{"compound": "tetragonal Pd₂SrGe₂", "space_group": "I4/mmm", "method": "DFT (PBE)", "electronic DOS in a window of about ±0.4 eV centered on the Fermi energy [states/eV per atom]": 0.544}